Computed values

* asymmetric Σ75 boundary between bcc Mo grains with (3 -4 0) and (2 -11 10) boundary planes, misorientation 52.2°, with an interstitial O atom, site 42 of 142, sorted from most to least stable with an ML potential, 0.67 solute atoms nm⁻²: r2SCAN meta-GGA (remark: not checked against measurements) segregation energy relative to the most stable bulk Mo site (negative = bound) -1.79 eV